Calculated properties

Compound	Case	Theory	Minimum center–ligand bond length r(Mg–C) [Å]	Longest Mg(center)–C(ligand) distance [Å]	Angle between the Mg–C bond and the Mg–Cp centroid vector [deg]
gaseous MgCp(CF3)⁻	doublet, anion of: (cyclopentadienyl)(trifluoromethyl)magnesium	ωB97X-D3(BJ)	2.245	2.491	118